{"compound": "MgNbRh2", "space_group": "I4/mmm", "method": "r²SCAN", "quadrupole coupling size (Nb) [MHz]": 9.56, "highest NQR line (Nb) [MHz]": 1.59, "field gradient Vzz (Rh) [×10²¹ V/m²]": 0.59, "field gradient's asymmetry (Rh)": 0.00}
{"compound": "CaMgGa₄", "space_group": "P6̄m2", "method": "r²SCAN", "quadrupole coupling size (Mg) [MHz]": 0.334, "highest NQR line (Mg) [MHz]": 0.100}